Computed values

crystal; symmetry; method; remark; highest-frequency Γ mode without LO–TO splitting [1/cm]
BaBi2O4; R-3m; rVV10; without LO-TO splitting; 633